We ran r2SCAN meta-GGA on interstitial B paired with interstitial H in Cu (#225) (supercell of 108 sites, d(B–H) = 5.08 Å, no host neighbors in common, CN(B–Cu) = 6, CN(H–Cu) = 6) (remark: not checked against measurements; the lone B has another site of nearly the same energy) and found that its E_bind (> 0 attractive, < 0 repulsive) is 0.000 eV.
When single Na atom on free-standing ML 1H-MoS₂ with an in-plane S divacancy, both vacancies in the top face at adjacent sites is calculated with r2SCAN+rVV10 (remark: this method missed its lab check), the E_sheet + E_free atom − E_sheet+atom at the most stable site is 2.57 eV, the relative energy of the permeation transition state (reference: isolated atom) is 4.06 eV, the energy at the most stable site relative to bulk Na is -1.44 eV, the energy of the penetration transition state referenced to bulk Na is 5.19 eV, the energy at the most stable site relative to an adatom on the pristine sheet is -1.08 eV and the energy relative to an adatom on the pristine sheet at the transition state for passing through is 5.55 eV.